- reaction Ru(C2H5)Cp(CO)2* → Ru(cyclo[CCHCHCHCH])(C2H5)(CO)2* + H* on Ru(10-11): r²SCAN+rVV10//rev-vdW-DF2 (remark: this method puts whole depositions too far uphill; a ligand is bound by another atom than usual; a pose with a barely broken bond is lower) reaction energy (each species adsorbed separately) -1.62 eV
- Langmuir–Hinshelwood step NH3* + Cl* → NH2* + HCl* on the (110) surface of Mo precovered with 8.9 Cl per nm², simulation cell of 1.12 nm² in the surface plane: rev-vdW-DF2 (remark: not checked against measurements; the layer rearranges into a higher form than its reference, and a lower one may exist) reaction energy (each species adsorbed separately) 0.65 eV